First-principles data

v2-sregTM predicts that a film, in (001) orientation, of CuNb2 (ca. 9 Å thick, outermost niobium exchanged for vanadium) has a total magnetic moment per atom of 0.6 μB/atom. B3PW91 gives NaFeAlH6 (P312) a calculated largest energy gap near the Fermi level of 3.675 eV and a calculated energy separation between the highest filled and lowest empty states of 3.675 eV. GGA-PBEsol gives NiRu2GeSi2 (No. 123) an E_f of -0.5 eV atom⁻¹. PET-OMat-S (machine-learned potential) gives a neutral Co vacancy in CoPt3Cu2 (Pmm2) (36-atom cell, from the pure elements) an E_f of 0.9 eV.